Calculated properties

Crystal & Symmetry & System & Functional & Remark & Result \\
\hline
Sr16Sc15SbO40 & Cm & - & DFT (r2SCAN) & - & volume 14.7 Å³ per atom \\
As5Se8 & F-43m & - & r2SCAN+rVV10 & - & volume 25.8 Å³ per atom \\
Sr8P5F & I-4 & - & r2SCAN+rVV10 & - & mass density 3.78 g cm⁻³; ΔE vs. competing phases 49 meV/atom; cohesive energy 4.00 eV atom⁻¹ \\
orthorhombic YCrO3 (121) & - & - & DFT (r2SCAN) & - & E_ads(H) on an anion -0.57 eV \\
ZrTaC2 & R-3m & (10-14) surface & DFT (r2SCAN) & - & DFT-r2SCAN adsorption energy of atomic oxygen -0.045 eV \\
Sc8N5 & R-3m & - & r2SCAN+rVV10 & - & magnetization M 0.00 μB/atom \\
CuHg3Se4 & I-42m & - & r2SCAN+rVV10 & - & magnetization M 0.00 μB/atom \\
ErNiP & P63/mmc & - & DFT (r2SCAN) & - & mass density 8.71 g cm⁻³; ΔE vs. competing phases -54 meV/atom; D(E_F) 0.43 per eV per atom \\
barium tetragermanate-type BaSi4O9 & P321 & - & a search for hops corrected in HSE06 (with a learned potential, which alone relaxed some or all structures) & - & HSE06-calculated migration energy E_m of Cu_i along the easiest route 1.311 eV \\
La6Ir3Zn (20-1) & P21/m & - & the study of a molecule's splitting in DFT (r2SCAN, on a path from the gas that only a learned potential relaxed) & on (20−1) & kinetic barrier to dissociative adsorption of H2 gas with the r2SCAN meta-GGA 0 eV \\
Sb2Si3O9 & P63/m & scheme: MBD-FI, parts: layers & HSE06 without dispersion (on r2SCAN+D4's structures) & - & exfoliation energy E_exf at the HSE06 level with no vdW term 14.9 meV/Å² \\
RbAlF4 (001) & P4/mbm & - & r2SCAN+rVV10 & - & semilocal electron affinity χ = E_vac − E_C -1.98 eV; ionisation energy I at the semilocal level 6.24 eV \\